[DFT (PBE)] chalcopyrite CuInS2 in I-42d, (110) surface, 7.8 Å film: electron affinity = 4.35 eV [expt.: CuInS2 (chalcopyrite, I-42d): electron affinity 4.04 eV]
[DFT-LDA] MoReSe4 in Cm, #8, free-standing 2D crystal, 1-layer-thick film (remark: doubtful: it includes the strain energy of another functional's geometry): formation enthalpy = -0.39 eV/atom
[DFT (PBE)] ordered Ga0.5Al0.5As0.5Sb0.5 in Cm, #8: separation of the closest pair of atoms = 2.495 Å
[r²SCAN+D3(BJ)] WSeS in P-3m1, #164: a-axis length = 3.231 Å, cell length c = 25.49 Å
[DFT (PBEsol)] SnGe2Si3N8 in Pm, Ga substituting for Ge (site 1 of 2), 1 in 4 (remark: doubtful: the moment doesn't fit the electron count, so bands are partly filled on this k-mesh): net magnetic moment of the simulation cell (spin only) = 0.711 Bohr magnetons, maximum site-projected spin moment = 0.162 Bohr magnetons
[DFT (PBE)] LaScAl2O6 in Imm2, (100) surface, 10.7 Å film (remark: doubtful: the cells may differ in a second way, such as a distortion that only some of them made, so their differences needn't come from the stated change): ionization potential = 5.54 eV
[HSE06@PBE] wurtzite GeC in P63mc, #186, (10-10) face, 14.1-Å-thick slab passivated with hydrogen: ionization potential = 4.85 eV
[PBE+D3(BJ)] MnBi2Se2Te2 in R-3m, #166, free-standing 2D crystal, 2 monolayers: total magnetic moment per atom = 0.71 μ_B/atom